Calculated properties

Si, doped with 10^15 cm⁻³ Ga and 10^19.2 cm⁻³ C, grown at 850 °C | VASP (PBEsol with hybrid band edges) (remark: an upper limit) | log10 of the compensating charge per cm³ 12
GaSb doped to 10^18.82 cm⁻³ with magnesium and grown at 550 °C with the anion chemical potential a fraction 0.6 of the way from the anion-poor to the anion-rich limit | Our DFT code (r2SCAN) (remark: an upper limit) | log10 of the compensating charge per cm³ 12
MoS2, doped with 10^19 cm⁻³ Nb, grown at 700 °C with anion share 0.6 | HSE06 defect energies in mass action (remark: an upper limit) | log10 of the compensating charge per cm³ 12
Cu2O, doped with 10^18 cm⁻³ Na, grown at 910 °C with anion share 1 and 10^0 bar of hydrogen, annealed at 600 °C | HSE06 defect energies in mass-action equilibrium (remark: hydrogen from H2 or its compound with the anion, whichever gives it the lower chemical potential) | log10 of the compensating charge per cm³ 14.33
ZnTe grown at 500 °C and anion share 0.5 with P and S doping concentrations of 10^17.5 and 10^17.5 cm⁻³ | HSE (33% exact exchange) defect energies in mass action (remark: an upper limit) | log10 of the compensating charge per cm³ 12
WS2 doped to 10^20.4 cm⁻³ with niobium and grown at 700 °C with the anion chemical potential a fraction 0.7 of the way from the anion-poor to the anion-rich limit | VASP (PBEsol) (remark: an upper limit) | log10 of the compensating charge per cm³ 12
600 °C-grown InAs + 47% GaAs alloy (anion share 0.55, Zn dopant at 10^18.1 atoms/cm³) | Our DFT code (r2SCAN) (remark: an upper limit) | log10 of the compensating charge per cm³ 12
crystal of CuAlO2 grown at anion share 1, copper share 1 and a temperature of 880 °C, with magnesium doping of 10^16.6 per cm³ | HSE06 defect energies with PBEsol corrections (remark: an upper limit) | log10 of the compensating charge per cm³ 12
Ge, doped with 10^19.45 cm⁻³ Zn, grown at 425 °C | Our DFT code (r2SCAN) (remark: an upper limit) | log10 of the compensating charge per cm³ 12
GaP doped to 10^16.9 cm⁻³ with magnesium and grown at 800 °C with the anion chemical potential a fraction 0.5 of the way from the anion-poor to the anion-rich limit | Our DFT code (r2SCAN) (remark: an upper limit) | log10 of the compensating charge per cm³ 12
magnesium-doped GaAs with a dopant concentration of 10^16.4 cm⁻³, annealed at 400 °C after growth at 600 °C, an anion share of 0.2 and a hydrogen partial pressure of 10^−1 bar | Our DFT code (r2SCAN) (remark: an upper limit) | log10 of the compensating charge per cm³ 12
WSe2 doped to 10^19.9 cm⁻³ with tantalum and grown at 500 °C with the anion chemical potential a fraction 0.6 of the way from the anion-poor to the anion-rich limit | HSE06 defect energies in mass action (remark: an upper limit) | log10 of the compensating charge per cm³ 12
GaP doped to 10^17.25 cm⁻³ with beryllium and grown at 750 °C with the anion chemical potential a fraction 0 of the way from the anion-poor to the anion-rich limit | VASP (PBEsol) (remark: an upper limit) | log10 of the compensating charge per cm³ 12
4H-SiC, doped with 10^17.1 cm⁻³ Al, grown at 1300 °C with anion share 0.8 | Our DFT code (r2SCAN) (remark: an upper limit) | log10 of the compensating charge per cm³ 12
SnS doped to 10^18.2 cm⁻³ with sodium and grown at 275 °C with the anion chemical potential a fraction 1 of the way from the anion-poor to the anion-rich limit | HSE (33% exact exchange) defect energies in mass action (remark: an upper limit) | log10 of the compensating charge per cm³ 12
cubic AlN doped with magnesium to a concentration of 10^16 cm⁻³ and annealed at 1100 °C after growth at 1100 °C, anion share 0.8 and a hydrogen pressure of 10^−1 bar | Our DFT code (r2SCAN) (remark: hydrogen from H2 or its compound with the anion, whichever gives it the lower chemical potential; an upper limit) | log10 of the compensating charge per cm³ 12